Calculated properties

NaLi3Cr2O8 [C2/m] by GGA-PBEsol → mean distance from Na to its 4 nearest neighbours 2.338 Å, mean distance from Li to its 4 nearest neighbours 2.064 Å
Na3LiInVO6 [P1] by GGA-PBEsol → mean distance from Na to its 4 nearest neighbours 2.344 Å
NaLiGe2Si2N6 [Cm] by GGA-PBE → mean distance from Na to its 4 nearest neighbours 2.335 Å, mean distance from Li to its 4 nearest neighbours 2.313 Å
Cs4NaLi3Si2O8 [P1] by GGA-PBE → mean distance from Na to its 4 nearest neighbours 2.263 Å
Cs4Na3LiSi2O8 [P1] by GGA-PBE → mean distance from Na to its 4 nearest neighbours 2.331 Å